First-principles data

MACE-MPA-0 (machine-learned potential) run on TaW₃ (P2/m, #10) finished: lowest ω_opt(Γ) (< 0 if imaginary) = 137.4 cm-1
r2SCAN meta-GGA run on SnPbSi (Imm2) finished: lowest ω_opt(Γ) (< 0 if imaginary) = 19.36 cm-1
PET-MAD-S 1.6 (machine-learned potential) run on Zr₃O (R-3c, #167) finished: lowest ω_opt(Γ) (< 0 if imaginary) = 107.2 cm-1
r2SCAN meta-GGA run on L10 NiFe (P4/mmm, #123), under biaxial strain of +1.5% in the (110) plane, other dimensions fixed finished: lowest ω_opt(Γ) (< 0 if imaginary) = 196.9 cm-1